First-principles data

Compound & Symmetry & System & Method & Remark & Result \\
\hline
CdPb2Zn2Se5 & R3m & on the lattice of CdHg2Zn2Se5 & HSE06 & - & calculated lowest direct bandgap 1.663 eV \\
Ti2VPt & P4/mmm & on the lattice of Hf2VPt & PBEsol & - & ρ(300 K) 41.7 uOhm cm \\
In3GaPSb3 & Pm & - & r2SCAN & - & atomic volume 31.1 Å^3/atom \\
Na$_{3}$In$_{3}$SeS$_{5}$ & P31m, #157 & under 1 GPa pressure & PET-OMAD-S (machine-learned potential) & without LO-TO splitting & top zone-centre optical mode 279 cm^-1 \\
ZnPtO$_{3}$ & R3c, #161 & - & r²SCAN+D3(BJ) & doubtful & static dielectric constant 13.5 \\
KRbMg$_{3}$GeP$_{4}$ & P2, #3 & +2.4% uniaxial deformation along [001] & RS-DDH & - & calculated lowest direct bandgap 2.265 eV \\
Sr$_{6}$Ca$_{2}$N$_{4}$Se & R3m, #160 & - & r²SCAN+D3(BJ)-ATM & - & atomic volume 26.4 Å^3/atom \\
BeInAlSe$_{4}$ & I$\bar{4}$, #82 & - & r2SCAN & - & enthalpy of formation -0.88 eV atom⁻¹ \\